DFT results

[hybrid DFT (HSE06)] orthorhombic distrontium cuprate in Immm, No. 71, platinum-for-copper substitution (Pt_Cu), 1 out of 5: density of states within about 0.4 eV of the Fermi level = 0.052 states/eV per atom